Formula	Symmetry	Case	Method	Remark	Result
amorphous In-Ga-Zn oxide (In:Ga:Zn = 3:2:1)	-	In atom (with a share of the trapped electrons; neighbours O at 2.04, 2.21, 2.39 and 2.39 Å; H at 1.89 Å; nearest metal Ga at 2.68 Å; 1.74 Å from the defect) at an O vacancy holding one H (charge -1; as H on metal; the missing O was bonded to 3 In and 1 Ga; nearest metals Ga at 1.6 Å, In at 1.7 Å, In at 2.3 Å, In at 2.5 Å and Ga at 3.7 Å)	r2SCAN	such values missed their lab check, which had only other elements; a learned potential made the glass; it may ionize in a larger cell; metals trap two of the electrons, and in HSE06 such forms are almost never as stable as charge +1; the sign means little, as η is near 1	quadrupole coupling constant C_Q of ¹¹⁵In -225 MHz; quadrupolar asymmetry parameter η_Q 0.98
In2RhLa	Cmcm	after r2SCAN structural relaxation, unit cell with a < c < b	r2SCAN + Boltzmann transport with a constant mean free path	not checked against measurements	three-axis average of the transverse orbital MR at a field-mean free path product of 100 T nm 1.7 %; three-axis average of the transverse orbital MR at a field-mean free path product of 1000 T nm 41 %; ordinary (orbital) longitudinal magnetoresistance averaged over three axes at a field–mean-free-path product of 100 T nm 0.76 %; ordinary (orbital) longitudinal magnetoresistance averaged over three axes at a field–mean-free-path product of 1000 T nm 19 %
amorphous mixed oxide of indium, gallium and zinc in the atomic proportions 2:3:1	-	O atom (bonded to 3 Ga; 3.57 Å from the defect) at an O vacancy (charge +2; the missing O was bonded to 1 In, 2 Ga and 1 Zn; nearest metals Ga at 1.9 Å, Ga at 2.2 Å, Zn at 2.3 Å, In at 2.7 Å and Ga at 3.0 Å)	r2SCAN	such values missed their lab check; a learned potential made the glass	¹⁷O quadrupolar coupling constant C_Q 5.29 MHz; quadrupolar asymmetry parameter η_Q 0.77
amorphous SiBCN with 8% H (modelled as Si28B24N54C8H10)	-	reaction Si-N + NH3 → Si-NH2 + H-N of one molecule with one Si-N bond, mean over 3 typical bonds	PBE0-D3(BJ) on r2SCAN+rVV10 geometries	barely checked against measurements; the glass is a bond-switching model; this glass's gap and easiest reactions may be those of defects; probably about 0.2 eV too low, to judge by coupled cluster on molecules; many such bonds gave no path; at some sites the attacked bond doesn't fully break	TS energy (relative to the isolated molecule and bare glass) 3.28 eV; ΔE‡ relative to the molecule's lowest minimum beside the bond 2.60 eV
cleavage of the Si–Si bond in the Si cluster model Si(SiH3)F2-SiH3 by HF in water	-	3 extra explicit H2O, [etchant] = 1 M, associative pathway	ωB97M-V/SMD//B3LYP-D4	this method missed its lab check	overall free-energy barrier ΔG‡ (25 °C, largest climb from the reactants or any earlier minimum) 69.7 kJ/mol; log10 of the Eyring rate constant per bond (s⁻¹) at 25 °C and 1 M etchant 0.6; log10 of the dilute-limit bimolecular TST rate constant per bond in M⁻¹ s⁻¹ at 25 °C 0.6
gas-phase dissociation BF3(PMe3)⁺ (in loosely held pieces) → BF2(PMe3)⁺ + F	-	-	ωB97M-V//ωB97X-D3(BJ)	not checked against measurements	fragmentation energy at 0 K 3.45 eV
fluorite-type nickel disilicide	-	-	r2SCAN+SOC	not checked against measurements	ρ₀ × λ, isotropic constant electron mean free path 13.8 ×10⁻¹⁶ Ω m²
the aqueous cleavage of the Ga-As bond of GaCl2(H2O)-AsH2 (a cluster model of GaAs) by acid hydrolysis with H3O⁺	-	3 further explicit waters, etchant at 1 mol/L, hydrolysis	ωB97M-V/C-PCM//B3LYP-D4	this method missed its lab check; includes the metal's uptake of water; the metal may hold too few waters	ΔG_RC relative to isolated reactants (T = 25 °C) 41.5 kJ/mol; G(TS1) − G(separated reactants) for H transfer at 25 °C 75.8 kJ/mol; G(intermediate) − G(separated reactants) at 25 °C (bond intact, no new metal-bound group other than water) 58.4 kJ/mol; Gibbs free energy of the product complex relative to the separated reactants at 25 °C 28.4 kJ/mol
adsorbed SiCl4 on the Si0.5Ge0.5(100)-2×1 surface with singly H-terminated dimers (one H per dimer atom)	-	molecular adsorbate, areal density 0.82 nm⁻²	r2SCAN+rVV10	not checked against measurements; one random arrangement of the alloy	binding energy to the surface (negative if bound) -0.32 eV
SiO2 (amorphous, dried, strained exposed Si, 1.4 free OH/nm²)	-	MoCl5 adsorbed on a full inhibitor layer of (dimethylamino)trimethylsilane (bound by SiMe3(NMe2) → SiC3H9* + C2H6N*; 0.7 per nm²), 1.45 nm² periodic slab model	r2SCAN+rVV10	not checked against measurements; one patch of a glass that a learned potential made; the slab has a lower form	adsorption energy of the intact molecule, negative when bound -0.88 eV
amorphous InGaZnO4 cooled from the melt at 270 K/ps	-	In atom (with a share of the trapped electrons; neighbours O at 2.02, 2.09 and 2.29 Å; nearest metal Zn at 2.68 Å; 1.43 Å from the defect) at an O vacancy (charge 0; the missing O was bonded to 1 In and 3 Zn; nearest metals In at 1.4 Å, Zn at 1.7 Å, Zn at 2.1 Å, Zn at 2.4 Å and Ga at 3.7 Å)	r2SCAN	not checked against measurements; a learned potential made the glass; with the core hole its sign may differ	In 1s binding energy shift without final-state effects, relative to the In average in the defect-free film 0.75 eV; initial-state contribution to the In 1s binding energy shift, referenced to the same atom with no defect present 0.65 eV
gas-phase reaction In(NH2)3 → In(NH2)2 + NH2	-	-	ωB97M-V//PBE0-D3(BJ)	not checked against measurements	DH_298 (bond dissociation enthalpy) 302.3 kJ/mol; Gibbs free energy change of the reaction at 298 K and 1 bar 253 kJ/mol; Gibbs free energy change of the reaction at 500 K and 1 bar 220 kJ/mol; Gibbs free energy change of the reaction at 700 K and 1 bar 187 kJ/mol
gas-phase electron–SiHBrI collision process yielding the SiHBr⁺ fragment ion, a neutral I atom and 2 free electrons	-	-	CCSD(T)//ωB97X-D3(BJ)	not checked against measurements	thermochemical onset at 0 K 10.84 eV
RhI2 + I⁻ channel of DEA to gaseous RhI3	-	-	B2GP-PLYP-D3(BJ)//ωB97X-D3(BJ)	not checked against measurements; the double hybrid and the other functionals disagree; a ground state's spin is unsure	thermochemical onset at 0 K -0.64 eV
Cl atom elimination from LaCl3(PH3) upon gas-phase electron capture to leave the LaCl2(PH3)⁻ anion	-	-	r2SCAN-D4//ωB97X-D3(BJ)	not checked against measurements; a ground state's spin is unsure	thermochemical onset at 0 K 4.23 eV
pair of neutral Li and Sc atoms in vacuum	-	lowest state found, E(AB) − E(A) − E(B)	scalar-relativistic CCSD(T)	not checked against measurements	pair potential V(r) at r = 1.3 Å 6.603 eV; pair potential V(r) at r = 1.4 Å 4.702 eV; pair potential V(r) at r = 1.5 Å 3.456 eV; pair potential V(r) at r = 1.6 Å 2.598 eV; pair potential V(r) at r = 1.8 Å 1.485 eV; pair potential V(r) at r = 2 Å 0.789 eV
an isolated pair of neutral F and Pb atoms	-	lowest electronic state found, relative to the separate atoms	scalar-relativistic ωB97M-V	not checked against measurements; lacks spin-orbit coupling, which matters here	pair potential V(r) at r = 0.9 Å 143.4 eV; pair potential V(r) at r = 1 Å 90.14 eV; pair potential V(r) at r = 1.1 Å 55.74 eV; pair potential V(r) at r = 1.2 Å 32.69 eV; pair potential V(r) at r = 1.3 Å 17.98 eV; pair potential V(r) at r = 1.4 Å 8.717 eV
aqueous cleavage of the Si-O bond of SiF2-O in the ring SiF2O(SiH2O)4 (a cluster model of SiO2) by HF	-	3 extra explicit H2O, [etchant] = 1 M, associative pathway	PBE0-D3(BJ)/SMD//B3LYP-D4	this method missed its lab check	overall free-energy barrier ΔG‡ (25 °C, largest climb from the reactants or any earlier minimum) 48.8 kJ/mol; log10 of the Eyring rate constant per bond (s⁻¹) at 25 °C and 1 M etchant 4.2
gaseous AlF3(PMe3)	-	name: trifluoro(trimethylphosphine)aluminium	ωB97X-D3(BJ)	-	E_ZPE 3.357 eV
tetragonal (P42/nmc) Hf0.5Zr0.5O2 with Sr on 3.12% of the cation sites and compensating vacancies on 1.56% of the O sites	-	clamped to the polar phase's (111) plane at +2% biaxial strain, in its own lowest orientation, one quasi-random Zr16Hf15SrO63 cell	r2SCAN+rVV10	the tetragonal cell is distorted, and is tetragonal only on average	mass per unit volume 7.972 g/cm^3; effective polar vibrational mode frequency 217 cm⁻¹
boron nitride	F-43m	Zr_B defect, defect charge +1, concentration 1e20 cm⁻³, carrier-phonon scattering not included	r2SCAN + T-matrix and Boltzmann transport	this method missed its lab check on dopants that give free carriers	mean inverse phonon lifetime at 3 THz from the defect mass difference alone 1.3 ns⁻¹; mean inverse phonon lifetime at 4 THz from the defect mass difference alone 5.6 ns⁻¹; mean inverse phonon lifetime at 6 THz from the defect mass difference alone 110 ns⁻¹; mean inverse phonon lifetime at 8 THz from the defect mass difference alone 580 ns⁻¹; mean inverse phonon lifetime at 12 THz from the defect mass difference alone 81 ns⁻¹; mean inverse phonon lifetime at 16 THz from the defect mass difference alone 60 ns⁻¹
single Au_ad on TiN(111) + 1 ML O (adlayer at the next N lattice positions)	-	-	transition-state theory on r2SCAN+rVV10	this method missed its lab check on barriers; the adatom is metastable, as it's lower once it enters or rearranges the surface; an idealized termination; the prefactor is assumed, and may be tenfold off	hopping rate per path in the easiest direction at 25 °C 2.8e+11 s⁻¹
wurtzite Al0.83Sc0.17N with Lu on 2.08% of the cation sites	-	stress-free, one quasi-random Al39Sc8LuN48 cell, uniform polarization reversal through the layered hexagonal structure	r2SCAN+rVV10	not checked against measurements	energy barrier for polarization reversal 148.2 meV per formula unit; reaction energy of polarization switching, E_final − E_initial, without dopant rearrangement 1.3 meV per formula unit; half the switched polarization along c 122.8 μC/cm²
a proton bound to N at the 180° domain wall on (10-10) in wurtzite AlN	-	the zigzag inversion boundary IDB*, charge +1, one defect per 93 Å² of wall	r2SCAN+rVV10	not checked against measurements; the defect partly reverses its neighbours; uncorrected for its images' field, which can attract the wall	domain-wall binding energy of the defect (positive = bound) 0.552 eV; magnitude of the energy change of the defect from one domain to the other 0.000 eV